DFT results

| Formula | Symmetry | Functional | Elastic constant (C44) [GPa] | Elastic constant (C55) [GPa] | Elastic constant (C66) [GPa] |
|---|---|---|---|---|---|
| ZnCu$_4$Ti | Pmmm, orthorhombic | r²SCAN | 85.5 | 28.7 | 94.4 |